formula  symmetry  functional  result
ordered Sn₀.₅Ge₀.₅Te₀.₅Se₀.₅  P6₃mc, hexagonal  HSE06  theoretical least direct gap 0.51 eV; theoretical band gap with spin-orbit coupling 0.00 eV
(H3O)Hg(HF)F3  P-3m1  r2SCAN+rVV10  theoretical least direct gap 1.19 eV
YNb₃O₆  P6₃22, hexagonal  r2SCAN  theoretical least direct gap 1.67 eV
RbK₂Tl₂In₂I₇  I4/mmm, tetragonal  HSE06  theoretical least direct gap 2.47 eV; theoretical band gap with spin-orbit coupling 2.24 eV; density 4.40 g/cm³; energy above competing phases 7 meV/atom